Crystal  Case  Theory  Remark  d_min(Ni-Ir) at the Ni solute [Å]  d_min(Ni-C) at the Ni solute [Å]  d_min(Ni-Si) at the Ni solute [Å]  QTAIM charge of the Ni solute [e]  Local magnetic moment of the Ni solute from Hirshfeld analysis [Bohr magnetons]  Voronoi polyhedral volume of the Ni solute atom [Å^3]
Ni at the coincidence interface of Ir(111) with Si-terminated 3C-SiC(111)  most stable site, one solute atom per 0.77 nm², matched at 4:3 surface cells, rotated by 30°, SiC strained by 1.9% and 1.9%  r²SCAN  an idealized interface, with no sites tried inside the SiC  2.62  2.92  3.01  0.33  0.10  14.6